Simulation summary

r2SCAN predicts that TlPt(SO4)2 (C2/m) has an electron m* (∥ b) of 3.9 m₀, an electron effective mass at 5° from the normal to the bc plane of 5.5 m₀ and a me* (5° from [001]) of 18 m₀.

r2SCAN gives the 119Sn Mössbauer spectrum of SnTa(PO4)3 (R3c) a chemical isomer shift of tin relative to SnO2 or CaSnO3 of -0.46 mm/s, a Mössbauer quadrupole splitting of tin of -0.09 mm/s, an electric field gradient Vzz at Sn of 1.03 ×10²¹ V/m² and an EFG asymmetry (Sn) of 0.00.

r2SCAN gives Zn9Cu2Sc (P6/mmm) a mean Bader effective charge QB of Sc of 1.36 e, a mean Bader effective charge QB of Cu of -0.31 e and a mean Bader effective charge QB of Zn of -0.08 e.

r2SCAN predicts that Zn2VTi (P4/mmm) has a largest sphere-integrated spin magnetic moment of 1.60 Bohr magnetons.

HSE06 predicts that Ba7RhB6O18 (R-3) has a calculated direct gap Eg^dir of 1.77 eV.

r2SCAN gives Zn2MgLa6 (Immm) a resistivity–mean free path product along the worst axis of 29.0 ×10⁻¹⁶ Ω m².

r2SCAN predicts that PtLa3Ge (Pnma) has a calculated Eg^SOC of 0.00 eV.

r²SCAN+U gives Mn2YSr2O7 (P2_1/m) a mean Bader effective charge QB of Sr of 1.60 e, a mean Bader effective charge QB of Y of 2.21 e, a mean Bader effective charge QB of Mn of 1.89 e and a mean Bader effective charge QB of O of -1.31 e.

r²SCAN+rVV10 gives Ho2PmCs3S6 (C2/m) a V/N of 28.9 Å³ per atom.

r2SCAN predicts that WY2Ba3O9 (Immm) has an electric field gradient Vzz at W of 5.08 ×10²¹ V/m² and an EFG asymmetry (W) of 0.70.

r2SCAN gives InZnTi3 (C2/m) an elastic tensor component C46 of 41.2 GPa.

r2SCAN predicts that Ag3Sb3O14P2 (P2_1/c) has a V/N of 12.4 Å³ per atom.

r²SCAN+U predicts that Np5Sr5O19 (P1) has a magnetic moment of 0.00 Bohr magnetons per atom.

r2SCAN predicts that NaAmS2 (R-3m) has a calculated Eg (insulating spin channel) of 3.85 eV.

r²SCAN shifted to the HSE06 gap+SOC predicts that Pb2Se4H2 (P1) has a n(0) of 3.17, a high-frequency dielectric constant of 10.1, a refractive index at 589 nm of 4.02, a birefringence Δn at long wavelengths of 0.494, a birefringence at a wavelength of 589 nm of 1.173 and a lowest photon energy with direct absorption coefficient α_dir ≥ 1 μm⁻¹ of 1.26 eV.

r²SCAN+rVV10 predicts that C12H16CdN2O8 (C2/m) has an electron effective mass at 3° from the normal to the bc plane of 2.4 m₀, an electron m* (∥ b) of 2.9 m₀ and a me* (3° from [001]) of 3.6 m₀.